Computed values

Nb-Pt-Ga compound Nb₂PtGa₃ (P6₃/mmc), (101̄0) surface plane, 8.9 Å film by HSE06 -> DOS within ~0.2 eV of E_F 0.566 states/eV per atom